Computed values

MACE-MPA-0 (machine-learned potential) gives Al3CuSc3Si2 (P-62m) a mean atomic volume of 16.7 Å^3/atom.

DFT-LDA gives Cu2HgPbS4 (I-42m) (remark: doubtful: it includes the strain energy of another functional's geometry) a formation energy from the elements of -0.29 eV per atom.

DFT-LDA gives Sn2AlCuO6 (R3) (at p = 8 GPa) a mean atomic volume of 10.1 Å^3/atom.

r²SCAN predicts that ZnCs2Cl2Br2 (I4/mmm) has a crystallographic density Dx of 3.993 g/cm^3, a mean nearest-neighbor separation of 2.829 Å, a cell parameter a of 5.214 Å, a unit-cell parameter c of 17.19 Å and a mean Zn-site bond distance (CN = 6) of 2.580 Å.

HSE predicts that MgSrBa2S4 (P2/m) has a calculated energy gap of 3.02 eV.

DFT-LDA gives Co3Nb (Fmmm) a net spin moment of 0.32 μ_B/atom. Experimentally, Co3Nb (C15, Fd-3m) has a saturation moment per atom of 0.128 μB.

HSE06+BSE predicts that CdBaS2O8 (R-3) (using the BaMgS2O8 cell parameters) has a ground-state direct-exciton binding energy of 0.901 eV and a refractive index at λ = 589 nm from the Bethe–Salpeter equation of 1.780.

HSE predicts that NaMoGa2F6 (Fm-3m) has a calculated energy gap of 2.33 eV.